Task: estimate the mBEEF result for In2S3 (Cc).
Answer: electron effective mass m* 0.28 m_e

Q: What does r2SCAN give for Ca4Ti3O10 (I4/mmm)?
A: The electron effective mass m* is 0.64 m_e.